At the r2SCAN+D3(BJ) level, C10H8N2S (P-1) (at 4.5 GPa) shows a distance from H to its farthest first-shell neighbor of 1.085 Å and a volume change of -17.20 %.
At the r2SCAN+D3(BJ) level, C2H8IN (C2/m, #12) (4.5 GPa) shows a distance from H to its farthest first-shell neighbor of 1.084 Å and a volume change of -20.00 %.